Calculated properties

formula  space group  case  method  remark  result
CuBaCl₃  P2₁/c  -  strained cells' stresses (r2SCAN+rVV10)  -  input longitudinal modulus for the AMSET calculation 46 GPa
Ti₂Sc₂O₇  C2/m  (111) surface plane  r2SCAN+U+rVV10  -  surface formation energy 1.18 J m⁻²
chromium(III) fluoride  R-3c  -  Boltzmann equation in the hybrid HSE06  without scattering by spins  ratio of κ_L along the most conductive direction to that along the least conductive at 300 K (Boltzmann transport, HSE06) 1.61; HSE06-BTE phonon thermal conductivity at 300 K, minimised over all directions 10.99 W/m-K; HSE06-BTE ⟨κ_l⟩ at 300 K 13.22 W/m-K
Hf₃Si  Cmcm  (023) surface plane  r2SCAN  -  workfunction 3.98 eV
magnetoplumbite-type strontium hexagallate  -  -  G₀W₀@r2SCAN, before the exciton  -  computed G₀W₀ quasiparticle gap (excitonic effects neglected) 4.83 eV
Ti₂Ge  P6₃/mmc  -  r2SCAN, for the best-conducting or the mean polarisation  above a zero of ε1 at 1.68 eV that is too damped to count  lowest plasmon energy (best-conducting or mean polarization) 18.76 eV
W₂Y₂O₉  P2₁/c  -  HSE06  -  E_form -2.81 eV per atom
Sn₂K₂S₃  I2₁3  -  r2SCAN+rVV10  -  bulk modulus B_0 14 GPa
Al₃TmC₃  P6₃/mmc  -  HSE06  without LO-TO splitting  top zone-centre optical mode 859 cm^-1
Mg11Mn2O13  Immm  -  r2SCAN+U  -  maximum local moment m_max 4.15 μ_B; saturation magnetization 0.00 T; energy of the lowest non-ferromagnetic order relative to the ferromagnetic state -51 meV per magnetic atom
pyrite-type CdSe₂  Pa-3  -  r2SCAN  -  bulk modulus B_0 57 GPa
Sn₂Ti₆Si  P-62m  -  r2SCAN, with independent particles  -  thin-film extinction coefficient (k) at λ = 365 nm 2.58; n_film(365 nm) 2.15
strontium aluminum niobate  Fm-3m  -  r2SCANh  -  volume 11.7 Å³ per atom
Ag₂CaGe₂  I4/mmm  -  r2SCAN  -  net magnetization 0.00 μB per atom
Ti5Si3  P63/mcm  -  r2SCAN  -  phonon-limited resistivity at 300 K along the most conductive direction (r2SCAN, with any spin-orbit correction) 30.69 μΩ-cm
AlInSb₂  P-4m2  -  r2SCAN  -  optical dielectric constant calculated with r2SCAN 11.98